First-principles data

Calculations on the Sn_Hf–F_i pair in monoclinic hafnium dioxide (P2_1/c) (defect charge of -1) with r2SCAN yield a Bader effective charge of an individual Hf atom at a distance of 4.3 Å from the defect center of 2.65 e and a Bader effective charge of an individual O atom at a distance of 4.3 Å from the defect center of -1.27 e.